Simulation summary

We ran r2SCAN on Zr5Ga2Sn2 (space group Cmce) and found that its calculated E_gap with SO coupling is 0.00 eV.

When Ti11O14 (space group P-1) is calculated with r2SCAN+U shifted to the HSE06 gap, the static refractive index n(0) is 3.75, the optical permittivity ε_opt is 14.0, the n at 589 nm is 2.58, the long-wavelength birefringence is 0.855, the birefringence at a wavelength of 589 nm is 0.733 and the optical absorption edge at 1 μm⁻¹ (direct transitions only) is 1.01 eV.

When Mo2C (space group R-3m) is calculated with r2SCAN, the lightness (L*) is 74, the a* (CIELAB colour) is 4, the colour coordinate b* is -3 and the CIE 1976 a,b chroma is 5.

We ran r2SCAN shifted to the HSE06 gap on NaOH (space group Pbcm, no. 57) and found that its static refractive index n(0) is 1.50, its optical permittivity ε_opt is 2.24, its n at 589 nm is 1.51, its long-wavelength birefringence is 0.021, its birefringence at a wavelength of 589 nm is 0.019 and its Vd is 53. As measured, NaOH (orthorhombic, Cmcm) has a refractive index of 1.47 (at 589 nm, middle principal value).

When NaTl₂CeI₆ (space group R3, no. 146) is calculated with r2SCAN+U, the cerium site moment is 1.03 Bohr magnetons.

We ran r2SCAN on Rb₂TlBiF₆ (space group P2₁/c, no. 14) and found that its principal EFG component Vzz at the Bi site is 3.67 ×10²¹ V/m², its Bi quadrupolar asymmetry parameter ηQ is 0.32, its modulus of the bismuth nuclear quadrupole coupling e²Qq/h is 37.4 MHz and its highest-frequency Bi NQR line is 6.18 MHz.

When Hf₂Co₅ZnB₂ (space group P4/mbm, no. 127) is calculated with r2SCAN, the DOS(EF) is 0.22 per eV per atom.

We ran r2SCAN+U on Li2CrO2 (space group Immm) and found that its energy above the ground-state hull is 57 meV atom⁻¹ and its density is 3.24 g/cm^3.

When CaPb₂SnBr₈ (space group P2/m, no. 10) is calculated with HSE06, the calculated energy band gap is 3.11 eV.

When Bi₃Mg₂Nb₃O₁₄ (space group R3̄m, no. 166) is calculated with r2SCAN shifted to the HSE06 gap + spin-orbit coupling, the refractive index at 589 nm (E ⊥ c) is 2.55 and the n (E ∥ c, λ = 589 nm) is 2.74.

We ran r2SCAN on Nd4N2S3 (space group C2/m) (remark: 4f levels left out) and found that its calculated energy band gap is 1.51 eV.

We ran r2SCAN+rVV10 on BaZnSe2 (space group P42/m) and found that its C16 is -1.2 GPa.

When RuP₃ (space group P1̄, no. 2) is calculated with HSE06, the calculated minimum direct band gap is 2.09 eV and the calculated E_gap with SO coupling is 1.92 eV.

We ran r2SCAN on AgAu₄Zn₁₅ (space group P4/mmm, no. 123) and found that its avg. Bader charge (Ag) is -0.35 e, its avg. Bader charge (Au) is -0.90 e and its avg. Bader charge (Zn) is 0.26 e.

When KSb (space group P2₁/c, no. 14) is calculated with r2SCAN+rVV10, the electron effective mass along [010] is 0.39 mₑ, the conduction-band effective mass 5° off the bc-plane normal is 0.51 mₑ and the me* at 5° from c is 0.71 mₑ.

When ScCrPt6 (space group P4/mmm) is calculated with r2SCAN, the modulus of rigidity is 95.5 GPa, the Young's modulus E is 251 GPa, the Poisson's coefficient ν is 0.31, the density is 17.2 g/cm^3, the bulk modulus B is 225 GPa and the universal elastic anisotropy index is 0.26.

We ran r2SCAN+U on V₂O₃ (space group P1, no. 1) and found that its modulus of rigidity is 96.9 GPa, its Young's modulus E is 253 GPa, its Poisson's coefficient ν is 0.31, its density is 5.15 g/cm^3, its bulk modulus B is 216 GPa and its universal elastic anisotropy index is 0.33. In experiments on V2O3 (R-3c), the density is 4.87 g/cm³ (293 K). In experiments on V2O3 (α-Al2O3 type (trigonal), R-3c), the shear modulus is 81.2 GPa (single crystal, 298 K, Hill average, ultrasonic pulse), the Poisson's ratio is 0.294 (single crystal, 298 K, Hill average, ultrasonic pulse) and the bulk modulus is 170.4 GPa (single crystal, 298 K, adiabatic, Hill average, ultrasonic pulse).

We ran r2SCAN on Ca₄IrSn₈ (space group Pmm2, no. 25) and found that its bare plasma frequency ωpl is 3.52 eV, its root-mean-square Fermi velocity is 5.10 ×10⁵ m/s, its ρ0λ product is 22.1 ×10⁻¹⁶ Ω m², its min. plasma freq. is 2.04 eV, its maximum Drude plasma frequency is 4.40 eV and its resistivity × MFP along the best axis is 14.4 ×10⁻¹⁶ Ω m².

We ran r2SCAN+rVV10 shifted to the HSE06 gap on TlCuRhBr₆ (space group C2, no. 5) and found that its refractive index at 589 nm at 33° to the c axis is 2.00, its RI at 589 nm (vibration direction 32° from a) is 2.32 and its index of refraction for b-polarized light (589 nm) is 2.55.

When ZrPdZnAl (space group F4̄3m, no. 216) is calculated with r2SCAN, the cell volume per atom is 16.4 A^3/atom.

We ran r2SCAN+rVV10 on C6H16MgO8 (space group P21/c) and found that its avg. Bader charge (Mg) is 1.78 e, its avg. Bader charge (H) is 0.33 e, its avg. Bader charge (C) is 0.57 e and its avg. Bader charge (O) is -1.31 e.

We ran r2SCAN on NbMnCo (space group Imma) and found that its DOS(EF) is 0.99 per eV per atom.

We ran r2SCAN on RuRh8 (space group I4/mmm) and found that its bare plasma frequency ωpl is 6.44 eV, its root-mean-square Fermi velocity is 4.69 ×10⁵ m/s, its ρ0λ product is 6.05 ×10⁻¹⁶ Ω m², its min. plasma freq. is 6.40 eV, its maximum Drude plasma frequency is 6.50 eV and its resistivity × MFP along the best axis is 5.77 ×10⁻¹⁶ Ω m².

When K₂SnI₄ (space group Cmmm, no. 65) is calculated with r2SCAN + spin-orbit coupling, the valence-band spin splitting is 0.00 meV, the k-linear spin-splitting coefficient of the valence band is 0.00 eV Å, the conduction-electron spin splitting is 0.00 meV and the spin-splitting parameter α of the conduction band is 0.00 eV Å.

We ran r2SCAN shifted to the HSE06 gap on CaBiRuO₆ (space group P3̄1c, no. 163) and found that its calculated optical absorption onset relative to Eg is 0.19 eV, its optical absorption edge at 10 μm⁻¹ (direct transitions only) is 2.36 eV, its direct optical absorption coefficient α at λ = 589 nm is 0.00 per μm and its ideal solar cell efficiency for a 0.5 μm thick absorber with direct absorption only is 16.7 %.

When AlNbO₄ (space group Pbcn, no. 60) is calculated with r2SCAN, the dE_g/dP is 13.5 meV/GPa, the calculated V(dE_g/dV) is -3.41 eV, the calculated direct band gap deformation potential ∂Eg,dir/∂ln V is -2.88 eV and the bulk modulus B is 252 GPa.

We ran r2SCAN shifted to the HSE06 gap on RbBa2PtO4 (space group I4/mmm) and found that its static refractive index n(0) is 2.17, its optical permittivity ε_opt is 4.72, its n at 589 nm is 2.34, its long-wavelength birefringence is 0.199, its birefringence at a wavelength of 589 nm is 0.347 and its optical absorption edge at 1 μm⁻¹ (direct transitions only) is 1.63 eV.

We ran r2SCAN on La3AgGa3Ge2 (space group P-62m) and found that its cell volume per atom is 23.3 A^3/atom.

We ran r2SCAN on CaPdSn₂ (space group Cmcm, no. 63) and found that its maximum ρλ over the transport axes is 19.9 ×10⁻¹⁶ Ω m².

When CrHf3S6 (space group R-3) is calculated with r2SCAN, the electronic density of states N(EF) with SO coupling is 0.27 per eV per atom and the atomization energy per atom with SOC is 5.53 eV per atom.

When YCu₂AlSi (space group I4mm, no. 107) is calculated with r2SCAN, the Si 3p orbital occupancy per atom is 3.3 and the mean energy of the filled silicon 3p states measured from the Fermi level is -3.30 eV.

When Ca3Ni6RuB2 (space group R-3m) is calculated with r2SCAN, the DOS(EF) is 0.73 per eV per atom.